Calculated properties

With a collision-limit estimate on CCSD(T)//PBE0-D3(BJ), we obtain for the gas-phase reaction WF5(SH) → WF5 + SH (remark: not checked against measurements) a log10 of an upper bound on the high-pressure rate constant in s⁻¹ (200 °C) of -6.9, a log10 of an upper bound on the high-pressure rate constant in s⁻¹ (300 °C) of -2.5 and a log10 of an upper bound on the high-pressure rate constant in s⁻¹ (400 °C) of 0.5.
Calculations on the gas-phase reaction [Mg(nPr)2]2 → 2 Mg(nPr)2 with a collision-limit estimate on ωB97M-V//PBE0-D3(BJ) (remark: not checked against measurements) yield a log10 of an upper bound on the high-pressure rate constant in s⁻¹ (200 °C) of 7.4, a log10 of an upper bound on the high-pressure rate constant in s⁻¹ (300 °C) of 9.6 and a log10 of an upper bound on the high-pressure rate constant in s⁻¹ (400 °C) of 11.2.
Calculations on the gas-phase reaction Mg(OMe)2 → Mg(OMe) + OMe with a collision-limit estimate on ωB97M(2)//PBE0-D3(BJ) (remark: not checked against measurements) yield a log10 of an upper bound on the high-pressure rate constant in s⁻¹ (200 °C) of -23.5, a log10 of an upper bound on the high-pressure rate constant in s⁻¹ (300 °C) of -16.2 and a log10 of an upper bound on the high-pressure rate constant in s⁻¹ (400 °C) of -11.1.
With a collision-limit estimate on PBE0-D3(BJ), we obtain for the gas-phase reaction MoCl5(OSiMe3) → MoCl5 + OSiMe3 (remark: not checked against measurements) a log10 of an upper bound on the high-pressure rate constant in s⁻¹ (200 °C) of -6.9, a log10 of an upper bound on the high-pressure rate constant in s⁻¹ (300 °C) of -2.3 and a log10 of an upper bound on the high-pressure rate constant in s⁻¹ (400 °C) of 1.0.
With a collision-limit estimate on r2SCAN-D4//PBE0-D3(BJ), we obtain for the gas-phase reaction HfCp(NH2)3 → HfCp(NH2)2 + NH2 (remark: not checked against measurements) a log10 of an upper bound on the high-pressure rate constant in s⁻¹ (200 °C) of -25.9, a log10 of an upper bound on the high-pressure rate constant in s⁻¹ (300 °C) of -18.2 and a log10 of an upper bound on the high-pressure rate constant in s⁻¹ (400 °C) of -12.8.
Calculations on the gas-phase reaction GeMe3F → GeMe2F + Me with a collision-limit estimate on ωB97M-V//PBE0-D3(BJ) (remark: not checked against measurements) yield a log10 of an upper bound on the high-pressure rate constant in s⁻¹ (200 °C) of -18.6, a log10 of an upper bound on the high-pressure rate constant in s⁻¹ (300 °C) of -12.1 and a log10 of an upper bound on the high-pressure rate constant in s⁻¹ (400 °C) of -7.5.
Calculations on the gas-phase reaction MgCp(iBu) → MgCp + iBu with a collision-limit estimate on ωB97M(2)//PBE0-D3(BJ) (remark: not checked against measurements) yield a log10 of an upper bound on the high-pressure rate constant in s⁻¹ (200 °C) of -8.8, a log10 of an upper bound on the high-pressure rate constant in s⁻¹ (300 °C) of -3.9 and a log10 of an upper bound on the high-pressure rate constant in s⁻¹ (400 °C) of -0.5.
With a collision-limit estimate on CCSD(T)//PBE0-D3(BJ), we obtain for the gas-phase reaction Si(OiPr)4 → Si(OiPr)3 + OiPr (remark: not checked against measurements) a log10 of an upper bound on the high-pressure rate constant in s⁻¹ (200 °C) of -38.3, a log10 of an upper bound on the high-pressure rate constant in s⁻¹ (300 °C) of -27.9 and a log10 of an upper bound on the high-pressure rate constant in s⁻¹ (400 °C) of -20.5.